amorphous Ga-Zn oxide (Ga:Zn = 1:5), O vacancy (charge +1; the missing O was bonded to 1 Ga and 2 Zn; nearest metals Ga at 1.8 Å, Zn at 1.9 Å, Zn at 2.6 Å, Zn at 2.8 Å and Zn at 2.9 Å) / r2SCAN (remark: not checked against measurements; a learned potential made the glass; this form is never the stable one in HSE06) / rms width of the whole ESR spectrum from In, Ga and H hyperfine coupling: 67.8 mT / overall ESR hyperfine broadening from In, Ga and H nuclei (standard deviation σ, single dominant nucleus excluded): 0.9 mT / spin-density participation ratio normalised to a cell of about 150 atoms: 0.047
amorphous Ga-Zn-O with Ga:Zn = 1:1, O vacancy holding one H (charge 0; as H on metal; the missing O was bonded to 2 Ga and 1 Zn; nearest metals Zn at 1.9 Å, Ga at 1.9 Å, Ga at 2.3 Å, Zn at 3.3 Å and Ga at 3.3 Å) / HSE06 on r2SCAN geometries (remark: not checked against measurements; a learned potential made the glass; this form is never the stable one in HSE06) / rms width of the whole ESR spectrum from In, Ga and H hyperfine coupling: 46.3 mT / overall ESR hyperfine broadening from In, Ga and H nuclei (standard deviation σ, single dominant nucleus excluded): 21.1 mT / spin-density participation ratio normalised to a cell of about 160 atoms: 0.047
amorphous InGaZnO$_{4}$ generated with a cooling rate of 3 K/ps, interstitial H (charge 0; as H on metal; nearest metals Zn at 1.8 Å, Zn at 1.9 Å, In at 2.5 Å, Ga at 2.8 Å and Zn at 3.4 Å) / LAK on r2SCAN geometries (remark: not checked against measurements; a learned potential made the glass; the structure isn't a minimum in HSE06; this form is never the stable one in HSE06) / rms width of the whole ESR spectrum from In, Ga and H hyperfine coupling: 17.4 mT / overall ESR hyperfine broadening from In, Ga and H nuclei (standard deviation σ, single dominant nucleus excluded): 9.5 mT / spin-density participation ratio normalised to a cell of about 170 atoms: 0.050
amorphous In-Ga oxide (In:Ga = 3:1), O vacancy (charge +1; the missing O was bonded to 4 In; nearest metals In at 2.2 Å, In at 2.3 Å, In at 2.3 Å, In at 2.4 Å and In at 3.6 Å) / HSE06 on r2SCAN geometries (remark: not checked against measurements; a learned potential made the glass; it may ionize in a larger cell; this form is never the stable one in HSE06) / rms width of the whole ESR spectrum from In, Ga and H hyperfine coupling: 136.8 mT / overall ESR hyperfine broadening from In, Ga and H nuclei (standard deviation σ, single dominant nucleus excluded): 88.9 mT / spin-density participation ratio normalised to a cell of about 180 atoms: 0.117
amorphous In-Ga-Zn oxide (In:Ga:Zn = 1:4:1), O vacancy (charge +1; the missing O was bonded to 2 Ga and 1 Zn; nearest metals Ga at 1.8 Å, Ga at 1.9 Å, Zn at 2.2 Å, Zn at 3.6 Å and Zn at 3.7 Å) / HSE06 on r2SCAN geometries (remark: not checked against measurements; a learned potential made the glass; this form is never the stable one in HSE06) / rms width of the whole ESR spectrum from In, Ga and H hyperfine coupling: 57.6 mT / overall ESR hyperfine broadening from In, Ga and H nuclei (standard deviation σ, single dominant nucleus excluded): 23.4 mT / spin-density participation ratio normalised to a cell of about 170 atoms: 0.043
amorphous In-Ga-O with In:Ga = 1:1, O vacancy holding one H (charge 0; as H on metal; the missing O was bonded to 3 Ga; nearest metals Ga at 1.8 Å, In at 2.0 Å, Ga at 2.7 Å, Ga at 3.3 Å and Ga at 3.4 Å) / HSE06 on r2SCAN geometries (remark: not checked against measurements; a learned potential made the glass; this form is never the stable one in HSE06) / rms width of the whole ESR spectrum from In, Ga and H hyperfine coupling: 105.8 mT / overall ESR hyperfine broadening from In, Ga and H nuclei (standard deviation σ, single dominant nucleus excluded): 59.8 mT / spin-density participation ratio normalised to a cell of about 180 atoms: 0.039
a-In–Ga–Zn–O with cation ratio In:Ga:Zn = 1:1:4, O vacancy (charge +1; the missing O was bonded to 1 Ga and 3 Zn; nearest metals Ga at 1.7 Å, Zn at 1.7 Å, Zn at 2.2 Å, Zn at 2.6 Å and Zn at 2.9 Å) / HSE06 on r2SCAN geometries (remark: not checked against measurements; a learned potential made the glass; this form is never the stable one in HSE06) / rms width of the whole ESR spectrum from In, Ga and H hyperfine coupling: 98.8 mT / overall ESR hyperfine broadening from In, Ga and H nuclei (standard deviation σ, single dominant nucleus excluded): 4.6 mT / spin-density participation ratio normalised to a cell of about 160 atoms: 0.035
amorphous Ga-Zn-O with Ga:Zn = 2:1, O vacancy (charge +1; the missing O was bonded to 3 Ga; nearest metals Ga at 1.7 Å, Ga at 2.4 Å, Zn at 3.3 Å, Zn at 3.4 Å and Ga at 3.5 Å) / LAK on r2SCAN geometries (remark: not checked against measurements; a learned potential made the glass; this form is never the stable one in HSE06) / rms width of the whole ESR spectrum from In, Ga and H hyperfine coupling: 132.1 mT / overall ESR hyperfine broadening from In, Ga and H nuclei (standard deviation σ, single dominant nucleus excluded): 3.6 mT / spin-density participation ratio normalised to a cell of about 170 atoms: 0.026
a-In–Ga–Zn–O with cation ratio In:Ga:Zn = 1:3:6, O vacancy (charge +1; the missing O was bonded to 1 Ga and 3 Zn; nearest metals Ga at 1.8 Å, Zn at 1.9 Å, Zn at 2.1 Å, Zn at 2.6 Å and Zn at 3.3 Å) / r2SCAN (remark: not checked against measurements; a learned potential made the glass; this form is never the stable one in HSE06) / rms width of the whole ESR spectrum from In, Ga and H hyperfine coupling: 23.3 mT / overall ESR hyperfine broadening from In, Ga and H nuclei (standard deviation σ, single dominant nucleus excluded): 2.4 mT / spin-density participation ratio normalised to a cell of about 150 atoms: 0.077
amorphous Ga-Zn-O with Ga:Zn = 5:1, O vacancy (charge +1) / r2SCAN (remark: not checked against measurements; a learned potential made the glass; such forms are almost never the stable ones; some sites may ionize in a larger cell; some sites aren't minima in HSE06) / standard deviation of the full EPR spectrum due to In, Ga and H hyperfine coupling, averaged over 29 sites: 96.5 mT / narrowest overall EPR linewidth (standard deviation) from In, Ga and H hyperfine interactions across 29 sites: 41.3 mT / rms width of the whole ESR spectrum from In, Ga and H hyperfine splittings (largest of 29 sites): 170.4 mT / site-to-site scatter (1σ, 29 sites) in the standard deviation of the entire EPR pattern arising from In, Ga and H hyperfine interactions: 35.8 mT
a-In–Ga–Zn–O with cation ratio In:Ga:Zn = 1:3:2, O vacancy (charge +1; the missing O was bonded to 1 In, 1 Ga and 1 Zn; nearest metals Zn at 1.7 Å, Ga at 1.9 Å, In at 2.6 Å, Ga at 3.0 Å and Ga at 3.0 Å) / r2SCAN (remark: not checked against measurements; a learned potential made the glass; this form is never the stable one in HSE06) / rms width of the whole ESR spectrum from In, Ga and H hyperfine coupling: 68.3 mT / overall ESR hyperfine broadening from In, Ga and H nuclei (standard deviation σ, single dominant nucleus excluded): 11.2 mT / spin-density participation ratio normalised to a cell of about 170 atoms: 0.045
a-In–Ga–Zn–O with cation ratio In:Ga:Zn = 2:1:1, interstitial H (charge 0; as H on metal; nearest metals Ga at 1.9 Å, Zn at 2.6 Å, Ga at 2.7 Å, Ga at 2.8 Å and In at 2.9 Å) / HSE06 on r2SCAN geometries (remark: not checked against measurements; a learned potential made the glass; this form is never the stable one in HSE06) / rms width of the whole ESR spectrum from In, Ga and H hyperfine coupling: 23.1 mT / overall ESR hyperfine broadening from In, Ga and H nuclei (standard deviation σ, single dominant nucleus excluded): 10.1 mT / spin-density participation ratio normalised to a cell of about 170 atoms: 0.023
a-In–Ga–Zn–O with cation ratio In:Ga:Zn = 10:1:1, O vacancy (charge +1; the missing O was bonded to 3 In; nearest metals In at 2.0 Å, In at 2.2 Å, In at 2.3 Å, In at 3.1 Å and In at 3.6 Å) / HSE06 on r2SCAN geometries (remark: not checked against measurements; a learned potential made the glass; it may ionize in a larger cell; this form is never the stable one in HSE06) / rms width of the whole ESR spectrum from In, Ga and H hyperfine coupling: 278.8 mT / overall ESR hyperfine broadening from In, Ga and H nuclei (standard deviation σ, single dominant nucleus excluded): 57.5 mT / spin-density participation ratio normalised to a cell of about 180 atoms: 0.054
amorphous In-Zn-O with In:Zn = 1:3, O vacancy holding two H (charge +1; as two H on metals; the missing O was bonded to 1 In and 3 Zn; nearest metals Zn at 1.9 Å, Zn at 2.1 Å, Zn at 2.2 Å, In at 2.4 Å and Zn at 3.0 Å) / HSE06 on r2SCAN geometries (remark: not checked against measurements; a learned potential made the glass; the structure isn't a minimum in HSE06; this form is never the stable one in HSE06) / rms width of the whole ESR spectrum from In, Ga and H hyperfine coupling: 12.8 mT / overall ESR hyperfine broadening from In, Ga and H nuclei (standard deviation σ, single dominant nucleus excluded): 6.1 mT / spin-density participation ratio normalised to a cell of about 150 atoms: 0.075
amorphous In-Ga-Zn oxide (In:Ga:Zn = 1:1:2), O vacancy (charge +1; the missing O was bonded to 1 Ga and 3 Zn; nearest metals Ga at 1.6 Å, Zn at 2.0 Å, Zn at 2.1 Å, Zn at 2.3 Å and Zn at 3.3 Å) / r2SCAN (remark: not checked against measurements; a learned potential made the glass; this form is never the stable one in HSE06) / rms width of the whole ESR spectrum from In, Ga and H hyperfine coupling: 48.2 mT / overall ESR hyperfine broadening from In, Ga and H nuclei (standard deviation σ, single dominant nucleus excluded): 8.7 mT / spin-density participation ratio normalised to a cell of about 160 atoms: 0.060
a-In–Ga–Zn–O with cation ratio In:Ga:Zn = 3:1:1, O vacancy (charge +1; the missing O was bonded to 4 In; nearest metals In at 2.1 Å, In at 2.2 Å, In at 2.5 Å, In at 2.6 Å and In at 3.6 Å) / LAK on r2SCAN geometries (remark: not checked against measurements; a learned potential made the glass; the structure isn't a minimum in HSE06; this form is never the stable one in HSE06) / rms width of the whole ESR spectrum from In, Ga and H hyperfine coupling: 258.2 mT / overall ESR hyperfine broadening from In, Ga and H nuclei (standard deviation σ, single dominant nucleus excluded): 145.5 mT / spin-density participation ratio normalised to a cell of about 170 atoms: 0.055